Calculated properties

With PBEsol, we obtain for C15 Laves phase Pd2Ba (Fd-3m, no. 227) a longitudinal acoustic velocity (polycrystalline average) of 3.746 km s⁻¹, a S-wave velocity of the polycrystalline material of 1.832 km s⁻¹ and an elastic Debye temperature θ_D of 223.7 K.